Simulation summary

| formula | system | theory | remark | free-surface segregation energy (substitutional, bulk MoSi2 reference, solute on the MoSi2 fracture face, negative = binding) [eV] |
|---|---|---|---|---|
| B substituting for Si at the coincidence interface of tetragonal MoSi2(110) with Ti-terminated TiN(111) | one solute atom per 0.71 nm², matched at 4:9 surface cells, rotated by 0.1°, TiN strained by 0.9% and 0.6% | r²SCAN | not checked against measurements; an idealized interface, with no sites tried inside the TiN; the conductor would break within itself first | -0.37 |